Task: estimate the DFT-r2SCAN result for vanadium-gallium in P4/mmm.
Answer: interband ε2 (3 eV) 19 and interband ε2 (5 eV) 8.5

Task: estimate the DFT-r2SCAN result for Y₄RuAl₁₂ in Im-3m.
Answer: interband ε2 (3 eV) 18 and interband ε2 (5 eV) 10

Task: estimate the DFT-r2SCAN result for EuMgCdAs₂ in P3m1.
Answer: interband ε2 (0.5 eV) 7.8, interband ε2 (0.75 eV) 5.2, interband ε2 (1 eV) 4.5, interband ε2 (1.25 eV) 3.3, interband ε2 (1.5 eV) 3.1 and interband ε2 (2 eV) 2.9

Task: estimate the DFT-r2SCAN result for Ti₃B₄ in Immm.
Answer: interband ε2 (0.5 eV) 33, interband ε2 (0.75 eV) 28, interband ε2 (1 eV) 29, interband ε2 (1.25 eV) 20, interband ε2 (1.5 eV) 17 and interband ε2 (2 eV) 18

Task: estimate the DFT-r2SCAN result for Ba₈PdAu₂N in Cmmm.
Answer: interband ε2 (0.5 eV) 39, interband ε2 (0.75 eV) 28, interband ε2 (1 eV) 23, interband ε2 (1.25 eV) 18, interband ε2 (1.5 eV) 14 and interband ε2 (2 eV) 7.3

Q: What does DFT-r2SCAN give for FeCu₃ in P-6m2?
A: The interband ε2 (3 eV) is 12 and the interband ε2 (5 eV) is 5.6.

Task: estimate the DFT-r2SCAN result for ordered Ba₀.₅Sr₀.₅Ga₀.₅Al₀.₅ in Amm2.
Answer: interband ε2 (0.5 eV) 29, interband ε2 (0.75 eV) 19, interband ε2 (1 eV) 14, interband ε2 (1.25 eV) 18, interband ε2 (1.5 eV) 15 and interband ε2 (2 eV) 10

Task: estimate the DFT-r2SCAN result for Ti₂VC₃ in Immm.
Answer: interband ε2 (0.5 eV) 15, interband ε2 (0.75 eV) 21, interband ε2 (1 eV) 14, interband ε2 (1.25 eV) 11, interband ε2 (1.5 eV) 12 and interband ε2 (2 eV) 18

Task: estimate the r2SCAN+rVV10 result for AgBi₂SnSe₄ in P2/m.
Answer: interband ε2 (3 eV) 21 and interband ε2 (5 eV) 3.4

Q: What does r2SCAN+rVV10 give for CuAuTe in C2/m?
A: The interband ε2 (0.5 eV) is 18, the interband ε2 (0.75 eV) is 21, the interband ε2 (1 eV) is 17, the interband ε2 (1.25 eV) is 15, the interband ε2 (1.5 eV) is 14 and the interband ε2 (2 eV) is 15.

Q: What does DFT-r2SCAN give for LaMg₅Ag₂ in Immm?
A: The interband ε2 (0.5 eV) is 83, the interband ε2 (0.75 eV) is 50, the interband ε2 (1 eV) is 28, the interband ε2 (1.25 eV) is 26, the interband ε2 (1.5 eV) is 22 and the interband ε2 (2 eV) is 11.

Q: What does r2SCAN+rVV10 give for CaY2O2 in I4/mmm?
A: The interband ε2 (0.5 eV) is 18, the interband ε2 (0.75 eV) is 9.3, the interband ε2 (1 eV) is 5.0, the interband ε2 (1.25 eV) is 1.9, the interband ε2 (1.5 eV) is 3.1 and the interband ε2 (2 eV) is 4.7.

Q: What does DFT-r2SCAN give for SrBi(BO₃)₂ in C2/c?
A: The interband ε2 (0.5 eV) is 0.00, the interband ε2 (0.75 eV) is 0.00, the interband ε2 (1 eV) is 0.00, the interband ε2 (1.25 eV) is 0.65, the interband ε2 (1.5 eV) is 2.3 and the interband ε2 (2 eV) is 1.1.

Q: What does DFT-r2SCAN give for Mg₃PtAu₂Ga₃ in P-62m?
A: The interband ε2 (3 eV) is 11 and the interband ε2 (5 eV) is 5.2.

Task: estimate the DFT-r2SCAN result for NiCuAl in Cmcm.
Answer: interband ε2 (0.5 eV) 34, interband ε2 (0.75 eV) 42, interband ε2 (1 eV) 33, interband ε2 (1.25 eV) 23, interband ε2 (1.5 eV) 16 and interband ε2 (2 eV) 9.2

Task: estimate the DFT-r2SCAN result for Ti3NiIr2GaAl2 in Amm2.
Answer: interband ε2 (0.5 eV) 5.5, interband ε2 (0.75 eV) 15, interband ε2 (1 eV) 39, interband ε2 (1.25 eV) 44, interband ε2 (1.5 eV) 37 and interband ε2 (2 eV) 26

Task: estimate the DFT-r2SCAN result for BaRhN in P4₂/mmc.
Answer: interband ε2 (0.5 eV) 16, interband ε2 (0.75 eV) 8.8, interband ε2 (1 eV) 5.8, interband ε2 (1.25 eV) 6.1, interband ε2 (1.5 eV) 6.9 and interband ε2 (2 eV) 4.4

Q: What does DFT-r2SCAN give for Ba₂PdGa₃Sn₄ in P-4m2?
A: The interband ε2 (3 eV) is 15 and the interband ε2 (5 eV) is 6.2.

Task: estimate the DFT-r2SCAN result for PrPdPb in P-62m.
Answer: interband ε2 (0.5 eV) 22, interband ε2 (0.75 eV) 27, interband ε2 (1 eV) 49, interband ε2 (1.25 eV) 35, interband ε2 (1.5 eV) 29 and interband ε2 (2 eV) 18

Q: What does DFT-r2SCAN give for Rh₄PtB₂ in Ima2?
A: The interband ε2 (0.5 eV) is 136, the interband ε2 (0.75 eV) is 78, the interband ε2 (1 eV) is 57, the interband ε2 (1.25 eV) is 41, the interband ε2 (1.5 eV) is 32 and the interband ε2 (2 eV) is 21.

Q: What does DFT-r2SCAN give for La5Bi2O12 in C2/m?
A: The interband ε2 (3 eV) is 1.1 and the interband ε2 (5 eV) is 0.71.

Task: estimate the DFT-r2SCAN result for Ba₂NdIrO₆ in Fm-3m.
Answer: interband ε2 (0.5 eV) 1.6, interband ε2 (0.75 eV) 0.26, interband ε2 (1 eV) 0.05, interband ε2 (1.25 eV) 0.00, interband ε2 (1.5 eV) 0.00 and interband ε2 (2 eV) 0.25

Task: estimate the DFT-r2SCAN result for YHfGa3 in Cmcm.
Answer: interband ε2 (3 eV) 13 and interband ε2 (5 eV) 11

Task: estimate the DFT-r2SCAN result for ScIrPdAl in F-43m.
Answer: interband ε2 (0.5 eV) 30, interband ε2 (0.75 eV) 39, interband ε2 (1 eV) 41, interband ε2 (1.25 eV) 17, interband ε2 (1.5 eV) 9.6 and interband ε2 (2 eV) 9.1